At the PBE0-D3(BJ)//ωB97X-D3(BJ) level, cleavage of the SbH₂–F bond in gas-phase SbH₂F (remark: not checked against measurements) shows a dissociation energy at 0 K of 4.19 eV.

According to HSE06 on r2SCAN geometries, an O atom (of a hydroxyl; neighbours Zn at 1.99 Å (which has 4 O), Zn at 2.01 Å (4 O), Zn at 2.02 Å (4 O); H at 0.995 Å; 1.0 Å from the defect) at interstitial H (charge +1; as a hydroxyl; nearest metals Zn at 2.5 Å, Zn at 2.5 Å, Zn at 2.5 Å, Zn at 2.6 Å and Zn at 2.7 Å) in a-InZnO (In:Zn = 1:3) (remark: such values missed their lab check; a learned potential made the glass) has a ¹⁷O NMR quadrupolar coupling parameter C_Q of -4.31 MHz and an EFG asymmetry parameter η of 0.62.

At the ωB97M-V//ωB97X-D3(BJ) level, dissociative electron ionisation of an isolated TaF₅(AsH₃) molecule into TaF₄(AsH₃)⁺, atomic fluorine and 2 outgoing electrons (remark: not checked against measurements) shows a thermodynamic threshold energy at 0 K of 12.82 eV.

At the PBE0-D3(BJ)//ωB97X-D3(BJ) level, the TaO(NH₂)⁻ + NH₂ channel of dissociative attachment to TaO(NH₂)₂ in the gas phase (remark: not checked against measurements) shows a thermodynamic threshold energy at 0 K of 3.66 eV.

At the transition-state theory on optB88-vdW//r2SCAN+rVV10 level, the reaction [CHO2]* + Ru(EtCp)2 → EtCp* + [CHO2]Ru(EtCp) (Ru(EtCp)2 = bis(ethylcyclopentadienyl)ruthenium) at a full inhibitor layer of HCOOH (bound by HCOOH + OH* → CHO2* + H2O; 4.1 per nm²) on amorphous SiO2 with 4.1 OH per nm² (1.45 nm² cell, gas at 10 Pa) (remark: not checked against measurements; one patch of a glass that a learned potential made; the slab has a lower form; with estimated vibrations) shows an activation energy from the local Arrhenius slope for gaseous product desorption at 250 °C of 1.19 eV and a log10 of the desorption rate constant of the gaseous product in s⁻¹ at 250 °C of 7.5.

According to HSE06 ΔSCF, an O atom (bonded to 1 Si at 1.60 Å and 1 In at 2.01 Å with an angle of 136°; 1.5 Å from the defect's centre; 1.1 Å into the amorphous SiO2 from the interface) at interstitial H (charge +1; at the interface) in a stack of amorphous SiO₂ on an amorphous InGaZnO₄ substrate (remark: atoms' shifts narrowly missed their lab check; one small model of the interface; includes a wider rearrangement of the stack; includes this model's interface dipole) has an O 1s CLS vs. mean BE inside defect-free a-InGaZnO₄ of 1.03 eV.

At the B2GP-PLYP-D3(BJ)//ωB97X-D3(BJ) level, the gas-phase ion-pair formation e⁻ + MoO2F2 → MoOF2⁺ + O⁻ + e⁻ (remark: not checked against measurements) shows a thermodynamic threshold energy at 0 K of 14.66 eV.

According to ωB97M-V//ωB97X-D3(BJ), the gas-phase dissociative ionization e⁻ + CoCp(CO)(N2) → CoCp(CO) + N2⁺ + 2 e⁻ (remark: not checked against measurements; a ground state's spin is unsure) has a thermodynamic threshold energy at 0 K of 16.02 eV.

At the HSE06 on r2SCAN geometries level, an In atom (bonded to 5 O; 2.66 Å from the defect) at an O vacancy (charge +2; the missing O was bonded to 4 In; nearest metals In at 2.1 Å, In at 2.5 Å, In at 2.6 Å, In at 2.7 Å and Zn at 3.6 Å) in amorphous In-Ga-Zn-O (In:Ga:Zn = 2:1:1) (remark: such values missed their lab check, which had only other elements; a learned potential made the glass) shows a ¹¹⁵In nuclear quadrupole coupling constant (C_Q) of 350 MHz.

At the r2SCAN with semicore states level, an O atom (bonded to 1 In, 2 Ga and 1 Zn at 1.81 to 2.32 Å) in amorphous In-Ga-Zn-O (In:Ga:Zn = 1:3:6) (undefected host, quenched structure no. 2) (remark: such values missed their lab check; a learned potential made the glass) shows a ¹⁷O NMR quadrupolar coupling parameter C_Q of -4.25 MHz.

According to CCSD(T)//PBE0-D3(BJ), the gas-phase reaction Pd(PMe3)2 → Pd(PMe3) + PMe3 (remark: not checked against measurements) has an enthalpy of bond dissociation at 298 K of 165.4 kJ/mol.

At the HSE06 on r2SCAN geometries level, I_S at the ISF on the (111) plane in cubic ZnS (F4̄3m) (q = +1) (remark: not checked against measurements) shows a dopant segregation energy at the site closest to the fault plane, taken from the side of the polar fault with the lower dopant energy, negative values meaning segregation is favored of 0.009 eV and a dopant segregation energy at the most favorable site near the fault, taken from the side of the polar fault with the lower dopant energy, negative values meaning segregation is favored of -0.012 eV.

At the HSE06 ΔSCF on r2SCAN geometries level, a defect pair of Sn incorporated on the Ga sublattice and interstitial H in hexagonal GaN (charge 0, atom: N with 3 Ga at 1.96 to 1.97 Å and 1 Sn at 2.11 Å, 2.1 Å from the defect) (remark: such values missed their lab check) shows a N 1s core-level shift relative to the perfect crystal of 0.22 eV.

According to r2SCAN+rVV10, AlN(10-10), with one F on each top Al and one H on each top N, after replacing 2.2 N per nm² by 3 F each (surface area of 0.93 nm² per cell) (remark: a rebuilt layer, which a real surface needn't reach; from a provisional projection) has a mean ICOHP for F-Al pairs where the added F binds to 2 Al of -4.87 eV and an ICOBI-derived mean bond order of F–Al bonds formed by added F having 2 Al in the first coordination shell of 0.36.

According to DFT-LDA, polar orthorhombic (Pca21) ZrO2 with S on 6.25% of the anion sites (stress-free, Zr32O60S4 cell) (remark: not checked against measurements) has a mean high-frequency relative permittivity of 6.08.

According to ωB97M-V//ωB97X-D3(BJ), the gas-phase ion-pair formation e⁻ + Se(SMe)2 → Se(SMe)⁺ + SMe⁻ + e⁻ (remark: not checked against measurements) has a thermodynamic threshold energy at 0 K of 8.80 eV.